Simulation summary

We ran PBEsol on a (100)-oriented surface of In4PAs3 (Pmn21) (10.7 Å slab) and found that its ionization potential is 4.93 eV.
When the (11-20) surface of TlCdInBr6 (P312) (10.5 Å film) is calculated with PBEsol, the ionization potential is 6.89 eV.
When a (100)-oriented film of palladium fluoride (PdF4) (roughly 12 angstroms thick) is calculated with HISS, the ionization potential is 11.08 eV.
When the (100) surface of BaH2TeO2F4 (Pmn21) (4.1 Å film) is calculated with rMS-RPBEl, the ionization potential is 6.65 eV.
We ran r2SCAN on a (11-20)-oriented surface of strontium tin sulfide (SrSnS3) (R-3) (10.2 Å slab) and found that its ionization potential is 6.05 eV.
We ran MS1 on a (010)-oriented surface of MgCd3S3Se (Cm) (10.3 Å slab) and found that its ionization potential is 6.12 eV.
We ran PBEsol on the (110) surface of B2NP (Pmc21) (12.5 Å film) and found that its ionization potential is 5.09 eV.
When the (110) surface of cubic BAs (F-43m) (16.9 Å film) is calculated with PBEsol, the ionization potential is 5.08 eV.
We ran HSE06+D3(BJ) on a nanosheet of TiGeTe6 (C2/m) (2-layer stack) and found that its ionization potential is 4.96 eV.
We ran HSE03 on a (100)-oriented surface of AgBO2 (C2/c) (8.7 Å slab) and found that its ionization potential is 7.01 eV.
We ran r2SCAN on a (11-20)-oriented surface of Zn4SSe2Te (R3m) (6.0 Å slab) and found that its ionization potential is 5.84 eV.
When a nanosheet of Ga2SeS (Pm) (layer number N = 1) is calculated with rVV10, the ionization potential is 6.11 eV.